the gas-phase dissociation InMe(OEt) → In(OEt) + CH3 was studied in CCSD(T)//ωB97X-D3(BJ) (remark: not checked against measurements), where its bond dissociation energy at 0 K equals 0.59 eV.
Within r2SCAN-D4//ωB97X-D3(BJ), the gas-phase dissociation PtCp(OH) → PtCp + OH (remark: not checked against measurements) is found to have a bond dissociation energy at 0 K of 3.79 eV.
the vapor-phase elimination of atomic Cl from SeO2Cl to give SeO2 was studied in PBE0-D3(BJ)//ωB97X-D3(BJ) (remark: not checked against measurements), where its bond dissociation energy at 0 K equals 0.87 eV.
Within PBE0-D3(BJ)//ωB97X-D3(BJ), the gas-phase dissociation FeF(CO)3 → FeF(CO)2 + CO (remark: not checked against measurements; a ground state's spin is unsure) is found to have a bond dissociation energy at 0 K of 0.84 eV.
the gas-phase dissociation As(SiMe3)Cl2 → As(SiMe3)Cl + Cl was studied in ωB97M-V//ωB97X-D3(BJ) (remark: not checked against measurements), where its bond dissociation energy at 0 K equals 3.25 eV.
Within r2SCAN-D4//ωB97X-D3(BJ), the gas-phase dissociation BH3(AsH3) → BH3 + AsH3 (remark: not checked against measurements) is found to have a bond dissociation energy at 0 K of 0.76 eV.
Within r2SCAN-D4//ωB97X-D3(BJ), the vapor-phase elimination of atomic F from SnF3Br to give SnF2Br (remark: not checked against measurements) is found to have a bond dissociation energy at 0 K of 4.48 eV.
Within r2SCAN-D4//ωB97X-D3(BJ), the gas-phase dissociation Mo(PhEt)(CO)2 → Mo(CO)2 + PhEt (PhEt: ethylbenzene) (remark: not checked against measurements; a ground state's spin is unsure) is found to have a bond dissociation energy at 0 K of 2.93 eV.
the vapor-phase elimination of atomic Br from RuOBr2 to give RuOBr was studied in B2GP-PLYP-D3(BJ)//ωB97X-D3(BJ) (remark: not checked against measurements; a ground state's spin is unsure), where its bond dissociation energy at 0 K equals 3.31 eV.
the gas-phase dissociation InH(OH2) → InH + H2O was studied in r2SCAN-D4//ωB97X-D3(BJ) (remark: not checked against measurements), where its bond dissociation energy at 0 K equals 0.31 eV.
the gas-phase dissociation HfCl3(acac) → HfCl2(acac) + Cl (acac: acetylacetonato) was studied in r2SCAN-D4//ωB97X-D3(BJ) (remark: not checked against measurements), where its bond dissociation energy at 0 K equals 4.21 eV.
Within r2SCAN-D4//ωB97X-D3(BJ), the gas-phase dissociation HtBu-amd → CH3C(NH)NC(CH3)3 + tBu (parent molecule: N,N'-di-tert-butylacetamidine) (remark: not checked against measurements) is found to have a bond dissociation energy at 0 K of 2.87 eV.
the gas-phase dissociation tBuCOOH → (CH3)2CC(O)OH + CH3 (parent molecule: pivalic acid) was studied in CCSD(T)//ωB97X-D3(BJ) (remark: not checked against measurements), where its bond dissociation energy at 0 K equals 3.38 eV.
Within CCSD(T)//ωB97X-D3(BJ), the gas-phase dissociation BH2(NMe2) → BH2 + NMe2 (remark: not checked against measurements) is found to have a bond dissociation energy at 0 K of 5.68 eV.
Within r2SCAN-D4//ωB97X-D3(BJ), the gas-phase dissociation TeEtF → TeEt + F (remark: not checked against measurements) is found to have a bond dissociation energy at 0 K of 3.56 eV.
the removal of CO from gaseous Fe(CO)3 to leave Fe(CO)2 was studied in CCSD(T)//ωB97X-D3(BJ) (remark: not checked against measurements; spin-contaminated), where its bond dissociation energy at 0 K equals 1.37 eV.
Within B2GP-PLYP-D3(BJ)//ωB97X-D3(BJ), the gas-phase dissociation TiCl(OMe)3 → TiCl(OMe)2 + OCH3 (remark: not checked against measurements) is found to have a bond dissociation energy at 0 K of 4.16 eV.
the removal of NCO from gaseous PH2(NCO) to leave PH2 was studied in PBE0-D3(BJ)//ωB97X-D3(BJ) (remark: not checked against measurements), where its bond dissociation energy at 0 K equals 3.55 eV.
Within B2GP-PLYP-D3(BJ)//ωB97X-D3(BJ), the gas-phase dissociation Mo(NCMe)2 → Mo(NCMe) + MeCN (NCMe: acetonitrile) (remark: not checked against measurements) is found to have a bond dissociation energy at 0 K of 0.48 eV.
the vapor-phase elimination of atomic Br from CHCl2Br to give CHCl2 was studied in PBE0-D3(BJ)//ωB97X-D3(BJ) (remark: not checked against measurements), where its bond dissociation energy at 0 K equals 2.42 eV.
the removal of CO from gaseous MnBr(CO)2 to leave MnBr(CO) was studied in r2SCAN-D4//ωB97X-D3(BJ) (remark: not checked against measurements), where its bond dissociation energy at 0 K equals 0.88 eV.
Within r2SCAN-D4//ωB97X-D3(BJ), the removal of OH from gaseous As(OH)3 to leave As(OH)2 (remark: not checked against measurements) is found to have a bond dissociation energy at 0 K of 3.78 eV.
the gas-phase dissociation SnCl3(OAc) → SnCl3 + OAc was studied in r2SCAN-D4//ωB97X-D3(BJ) (remark: not checked against measurements), where its bond dissociation energy at 0 K equals 3.25 eV.
Within CCSD(T)//ωB97X-D3(BJ), the gas-phase dissociation GeClI2 → GeI2 + Cl (remark: not checked against measurements) is found to have a bond dissociation energy at 0 K of 2.16 eV.